Computed values

With r2SCAN, we obtain for GdNi3Co4O12 in Im-3 a density of 7.08 g/cm³, an energy above competing phases of 41 meV/atom and a cohesive energy of 5.06 eV/atom.
With HSE06, we obtain for neutral V_O in defect pyrochlore TaCsTeO6 in Imma (O-rich limit) a formation energy of 2.4 eV.
Calculations on orthorhombic Sn4Mn4Nd3 in Immm with r2SCAN yield a formation energy of -0.5 eV/atom.
With r2SCAN, we obtain for H_i in cubic Zr6Sc2N7 in Fm-3m a binding energy of one added H atom of 0.51 eV, a volume that one added H atom takes up of -0.4 Å³ and a change of the cell's net moment with one H atom added of 0.00 μB.